Vac(Ba)^× (10-fold site) in Ba3VO5 in I4/mcm (36-atom cell) was studied in r2SCAN, where its net spin moment of the cell equals 1.994 μB and its largest spin moment on one atom equals 0.728 μB.
Within TM, Mn substituting for P in AgCu2PS4 in Pmn21 (1 in 4) is found to have a net spin moment of the cell of 2 μB and a largest spin moment on one atom of 2.271 μB.
Within BLYP, Hg(Cu) (4-fold site) in Cu3InO6 in C2/m (1 in 9) (remark: doubtful: the run may have ended in a false, metastable or unconverged electronic or spin state) is found to have a net spin moment of the cell of 0.031 μB and a largest spin moment on one atom of 0.007 μB.
Within r2SCAN, Si(Ru) in Ba2LaRuO6 in P-1 (1 in 4) (remark: not the ground state) is found to have a net spin moment of the cell of 8 μB and a largest spin moment on one atom of 1.699 μB.
Within PBEsol, B(Si) in Rb2SiS3 in C2/m (1 in 6) is found to have a net spin moment of the cell of 1 μB and a largest spin moment on one atom of 0.238 μB.
Within PBEsol, B(Ge) in perovskite ZnGeO3 in Pnma (12.5% B) is found to have a net spin moment of the cell of 1 μB and a largest spin moment on one atom of 0.385 μB.
Within N12, Re(Mg) in wurtzite-derived Mg2PN3 (1 in 16) is found to have a net spin moment of the cell of 3 μB.
Within PBEsol, Bi(Mg) (site 2 of 2) in MgTiSiO5 in P1 (1 in 4) is found to have a net spin moment of the cell of 1 μB and a largest spin moment on one atom of 0.360 μB.